Simulation summary

Calculations on trigonal MnRh<sub>3</sub>GaSi (P3m1) with r²SCAN yield a volume of 13.3 Å³ per atom.

With r²SCAN, we obtain for Ruddlesden-Popper Sr2HfO4 (I4/mmm) a volume of 15.2 Å³ per atom.

With r²SCAN, we obtain for Ta3SiP3 (Imm2) (no spin) a volume of 16.3 Å³ per atom.

Calculations on rhombohedral Hf<sub>11</sub>N<sub>12</sub> (R-3m) with r2SCAN+rVV10 yield a volume of 11.7 Å³ per atom.

Calculations on cubic Sr<sub>3</sub>Ga<sub>2</sub>V<sub>3</sub>O<sub>12</sub> (Ia-3d) with r²SCAN yield a volume of 12.7 Å³ per atom.

With r²SCAN, we obtain for tetragonal NiThN<sub>2</sub> (P4/mmm) a volume of 12.7 Å³ per atom.

With r2SCAN+rVV10, we obtain for Ta21Se5S4 (P4) a volume of 17.8 Å³ per atom.

Calculations on trigonal Ti<sub>4</sub>Au<sub>8</sub>N<sub>3</sub> (P-3m1) with r²SCAN yield a volume of 14.3 Å³ per atom.

Calculations on half-Heusler ZrNiSi with r²SCAN yield a volume of 16.2 Å³ per atom.

Calculations on orthorhombic K<sub>2</sub>ZnS<sub>2</sub> (Ibam) with HSE yield a volume of 26.6 Å³ per atom.

Calculations on tetragonal NaHf<sub>2</sub>TaAl<sub>10</sub>Si (P4/nmm) with r²SCAN yield a volume of 17.1 Å³ per atom.

With r²SCAN, we obtain for tetragonal LiHfRh<sub>4</sub>Ga<sub>2</sub> (P4/mmm) a volume of 14.0 Å³ per atom.

With r²SCAN, we obtain for monoclinic MgHf<sub>4</sub>Nb<sub>6</sub>Pb<sub>4</sub>C<sub>8</sub> (P2/m) a volume of 15.8 Å³ per atom.

With r²SCAN, we obtain for LiZr2N3 (P-3m1) a volume of 11.9 Å³ per atom.

With r²SCAN, we obtain for trigonal K<sub>6</sub>Nb<sub>5</sub>V<sub>5</sub>O<sub>28</sub> (P31m) a volume of 14.9 Å³ per atom.

Calculations on orthorhombic NaZn<sub>2</sub>BeGaSe<sub>5</sub> (P2<sub>1</sub>2<sub>1</sub>2<sub>1</sub>) with r²SCAN yield a volume of 21.7 Å³ per atom.

Calculations on orthorhombic RbInTeSe (Ima2) with r2SCAN+rVV10 yield a volume of 33.1 Å³ per atom.

With r2SCAN+U, we obtain for monoclinic Li<sub>3</sub>Ni<sub>2</sub>TiO<sub>6</sub> (C2) a volume of 8.8 Å³ per atom.

With r²SCAN, we obtain for monoclinic LiAlHf<sub>2</sub>N<sub>4</sub> (Pc) a volume of 11.7 Å³ per atom.

With r²SCAN, we obtain for orthorhombic Hf<sub>2</sub>Si<sub>3</sub> (Pmma) a volume of 17.7 Å³ per atom.

With r2SCAN+rVV10, we obtain for K7Ga9S16 (P1) a volume of 24.4 Å³ per atom.

Calculations on monoclinic NaAg<sub>3</sub>Ti<sub>2</sub>O<sub>6</sub> (C2/m) with HSE yield a volume of 12.9 Å³ per atom.

Calculations on triclinic SnTaS<sub>3</sub> (P1) with r2SCAN+rVV10 yield a volume of 22.2 Å³ per atom.

Calculations on hexagonal Hg<sub>3</sub>Ti<sub>6</sub>N<sub>4</sub> (P6<sub>3</sub>/mmc) with GGA-PBEsol yield a volume of 13.0 Å³ per atom.

With r²SCAN, we obtain for Ag18AuHg3In6 (P63/m) a volume of 18.8 Å³ per atom.

Calculations on rhombohedral Ga<sub>2</sub>AlS<sub>4</sub> (R-3m) (no spin) with r2SCAN+rVV10 yield a volume of 20.4 Å³ per atom.

With HSE, we obtain for trigonal BiGaTeO<sub>6</sub> (P312) a volume of 12.8 Å³ per atom.

Calculations on K4Ba8SbAs3O4 (Pm) with r2SCAN+rVV10 yield a volume of 28.8 Å³ per atom.

Calculations on rhombohedral Sn<sub>5</sub>Se<sub>8</sub> (R-3m) with r2SCAN+rVV10 yield a volume of 27.2 Å³ per atom.

With PBE0, we obtain for monoclinic GaAlO<sub>3</sub> (P2/c) a volume of 9.0 Å³ per atom.

Calculations on trigonal PbPa<sub>2</sub>O<sub>6</sub> (P-31m) with r²SCAN yield a volume of 17.2 Å³ per atom.

With r²SCAN, we obtain for monoclinic YBeSiN<sub>3</sub> (Cc) a volume of 11.4 Å³ per atom.